Calculated properties

crystal  symmetry  functional  elastic constant C$_{46}$ [GPa]
Hf$_4$Mn$_3$Rh  P2/m, #10  r2SCAN  -4.9